Task: estimate the harmonic transition-state theory on optB88-vdW//rev-vdW-DF2 result for the reaction Mo(acac)3* + O* → Mo(acac)2* + CH3C(O)2CHC(CH3)O* on Mo(110) (acac: acetylacetonate) (remark: the same calculation in rev-vdW-DF2 missed its lab check on barriers; a much lower path may exist; only an estimate, as no saddle converged).
Answer: log10 of the forward reaction rate per site in s⁻¹ at unit coverages and 200 °C -7.2, log10 of the forward reaction rate per site in s⁻¹ at unit coverages and 300 °C -3.6, log10 of the forward reaction rate per site in s⁻¹ at unit coverages and 400 °C -1.1 and log10 k_b (s⁻¹ per site, unit coverages) at 300 °C 0.4

Q: What does harmonic transition-state theory on r2SCAN+rVV10//rev-vdW-DF2 give for the reaction Rh(acac)(cod)* → Rh(cod)* + acac* on Rh(111) (acac: acetylacetonate, cod: 1,5-cyclooctadiene) (remark: the same calculation in rev-vdW-DF2 missed its lab check on barriers; the slab's lower magnetic state isn't used)?
A: The lg(k_fwd/s⁻¹) at 200 °C is 8.7, the lg(k_fwd/s⁻¹) at 300 °C is 9.6, the lg(k_fwd/s⁻¹) at 400 °C is 10.3, the log10 k_b (s⁻¹ per site, unit coverages) at 300 °C is 9.3 and the log10 of the reactive sticking coefficient at 300 °C is 0.0.

Task: estimate the harmonic transition-state theory on RPBE//rev-vdW-DF2 result for the reaction cyclo[C(CH2CH3)(SiH3)CHCHCHCH]* → cyclo[C(CH2CH3)(SiH2)CHCHCHCH]* + H* on Si-terminated IrSi(011) (axes b < a < c) (remark: a much lower path may exist; it probably has a faster way to split; only an estimate, as no saddle converged).
Answer: lg(k_fwd/s⁻¹) at 200 °C -2.0, lg(k_fwd/s⁻¹) at 300 °C 0.6, lg(k_fwd/s⁻¹) at 400 °C 2.4, log10 k_b (s⁻¹ per site, unit coverages) at 300 °C -10.6 and log10 of the reactive sticking coefficient at 300 °C -17.8

Q: What does harmonic transition-state theory on optB88-vdW//rev-vdW-DF2 give for the reaction SiI2N(CH3)2* → SiIN(CH3)2* + I* on Si-terminated tetragonal WSi2(112) (remark: the same calculation in rev-vdW-DF2 missed its lab check on barriers)?
A: The lg(k_fwd/s⁻¹) at 200 °C is 11.9, the lg(k_fwd/s⁻¹) at 300 °C is 12.0, the lg(k_fwd/s⁻¹) at 400 °C is 12.1 and the log10 k_b (s⁻¹ per site, unit coverages) at 300 °C is 9.4.

Q: What does harmonic transition-state theory on optB88-vdW//rev-vdW-DF2 give for the reaction Ru(CO)* → Ru* + CO* on Ru(10-15) (remark: the same calculation in rev-vdW-DF2 missed its lab check on barriers; an earlier saddle may be higher)?
A: The lg(k_fwd/s⁻¹) at 200 °C is 10.5, the lg(k_fwd/s⁻¹) at 300 °C is 10.9, the lg(k_fwd/s⁻¹) at 400 °C is 11.1 and the log10 k_b (s⁻¹ per site, unit coverages) at 300 °C is 11.3.

Q: What does harmonic transition-state theory on optB88-vdW//rev-vdW-DF2 give for CHOH(ads) → COH(ads) + H(ads) on NiSi(111) with mixed Ni/Si termination (remark: the same calculation in rev-vdW-DF2 missed its lab check on barriers)?
A: The lg(k_fwd/s⁻¹) at 200 °C is 4.3, the lg(k_fwd/s⁻¹) at 300 °C is 5.9, the lg(k_fwd/s⁻¹) at 400 °C is 7.1 and the log10 k_b (s⁻¹ per site, unit coverages) at 300 °C is 6.0.

Task: estimate the harmonic transition-state theory on r2SCAN+rVV10//rev-vdW-DF2 result for *Al(CH3O)(CH3)2 → *Al(CH3)2 + *CH3O on the Al-terminated (110) facet of Al3Ta (remark: the same calculation in rev-vdW-DF2 missed its lab check on barriers).
Answer: lg(k_fwd/s⁻¹) at 200 °C 3.7, lg(k_fwd/s⁻¹) at 300 °C 5.2, lg(k_fwd/s⁻¹) at 400 °C 6.3, log10 k_b (s⁻¹ per site, unit coverages) at 300 °C 10.5 and log10 of the reactive sticking coefficient at 300 °C 0.0

Q: What does harmonic transition-state theory on rev-vdW-DF2 give for the reaction Mo(Cp)* → Mo* + (Cp)* on Si-terminated hexagonal MoSi2(10-11) (remark: this method missed its lab check on barriers; only an estimate, as no saddle converged)?
A: The lg(k_fwd/s⁻¹) at 200 °C is -13.5, the lg(k_fwd/s⁻¹) at 300 °C is -8.9, the lg(k_fwd/s⁻¹) at 400 °C is -5.7 and the log10 k_b (s⁻¹ per site, unit coverages) at 300 °C is 9.5.